{"compound": "few-layer MoS2 (N = 3) with an AbA-BcB-CaC stacking pattern", "system": "stacking order: bottom → top, anions: uppercase", "method": "optB86b-vdW", "remark": "not checked against measurements", "average electrostatic potential at the atoms of layer 2 relative to those of layer 1 (layers numbered from the bottom) [mV]": -50.2, "average electrostatic potential at the atoms of layer 3 relative to those of layer 2 (layers numbered from the bottom) [mV]": -66.2}
{"compound": "AbA/BaB/AcA/BaB/AbA-stacked 5-layer WS2", "system": "stacking order: bottom → top, anions: uppercase", "method": "DFT-LDA", "remark": "not checked against measurements", "average electrostatic potential at the atoms of layer 2 relative to those of layer 1 (layers numbered from the bottom) [mV]": 12.2, "average electrostatic potential at the atoms of layer 3 relative to those of layer 2 (layers numbered from the bottom) [mV]": -76.7, "average electrostatic potential at the atoms of layer 4 relative to those of layer 3 (layers numbered from the bottom) [mV]": 76.7, "average electrostatic potential at the atoms of layer 5 relative to those of layer 4 (layers numbered from the bottom) [mV]": -12.2}